Task: estimate the PBEsol+DMFT result for LaCuO3 in R-3c.
Answer: largest lasting moment of a d shell in the paramagnet 0.107 μB, largest instantaneous moment of a d shell 0.941 μB and mass enhancement of the quasiparticles 1.317

Q: What does PBEsol+DMFT give for Hf₂FeMg in P4/mmm, #123?
A: The largest lasting moment of a d shell in the paramagnet is 0.351 μB, the largest instantaneous moment of a d shell is 1.688 μB and the mass enhancement of the quasiparticles is 1.193.